Calculated properties

At the HSE06 level, a thin (001)-oriented layer of In2CuLa (approximately 11 Å thick, indexed in the ordered unit cell, with Al on the outermost In sites) shows an average DOS within approximately ±0.2 eV of the Fermi level of 0.572 states/eV per atom.
According to r2SCAN, the (001) surface of Ta2Mo2C3 (C2/m) (10.4 Å film) has an average DOS within approximately ±0.2 eV of the Fermi level of 0.353 states/eV per atom.